DFT results

W4Ti2C3Si3 [P3m1] / DFT (r2SCAN) / phonon-limited resistivity at 300 K: 104 μΩ cm
RbScSe$_{2}$ [P$\bar{3}$m1, no. 164] / DFT (r2SCAN) / density: 4.289 g/cm³ / mean distance to the nearest neighbour: 2.920 Å / lattice constant a: 4.004 Å / lattice constant c: 8.042 Å / mean distance from the Rb site to its 6 nearest neighbours: 3.427 Å
ScInGaN$_{3}$ [P3m1, no. 156], pressurized to 12 GPa / SCAN0 / calculated smallest direct gap: 4.306 eV
PtBaRb2O4 [I-4m2, No. 119] / HSE03 (remark: doubtful) / calculated smallest direct gap: 0.385 eV